Computed values

r2SCAN predicts that CuAl3PN5 [No. 113] has an electronic permittivity by r2SCAN of 4.93. r2SCAN gives Cu3MoAsSe3 [No. 160] an electronic permittivity by r2SCAN of 8.65. r2SCAN predicts that magnesium mercury beryllium telluride (Mg3HgBe4Te8) [No. 81] has an electronic permittivity by r2SCAN of 6.80. r2SCAN gives (NH4)4KMgZn6In2F21 [C2] an electronic permittivity by r2SCAN of 2.69. r2SCAN gives Al3NbO4(PO4)2 [No. 5] an electronic permittivity by r2SCAN of 2.49. r2SCAN predicts that In2SeS [No. 31] has an electronic permittivity by r2SCAN of 9.35. r2SCAN gives copper gallium aluminum telluride (Cu2GaAlTe4) [No. 82] an electronic permittivity by r2SCAN of 10.03. r2SCAN predicts that lanthanum aluminum nitride (LaAl2N3) [No. 36] has an electronic permittivity by r2SCAN of 5.68. r2SCAN gives Ca8Cd2As2S7 [R-3m] an electronic permittivity by r2SCAN of 5.71. r2SCAN predicts that K2ZnSb(SH)S3 [No. 2] has an electronic permittivity by r2SCAN of 4.15. In experiments on PbTiO3 (P4mm), the electronic permittivity is 7 (300 K). r2SCAN gives tetragonal PbTiO3 an electronic permittivity by r2SCAN of 5.94. r2SCAN predicts that alpha-P4S7 has an electronic permittivity by r2SCAN of 4.85. r2SCAN predicts that SrLa2TaS6Cl [P21] has an electronic permittivity by r2SCAN of 5.65. r2SCAN gives RaPb2TeSe2 [No. 164] an electronic permittivity by r2SCAN of 11.39. r2SCAN predicts that CsLi4BaSrLaAl12N16 [No. 82] has an electronic permittivity by r2SCAN of 4.84. r2SCAN gives Cu2BeSiTe4 [No. 121] an electronic permittivity by r2SCAN of 10.75.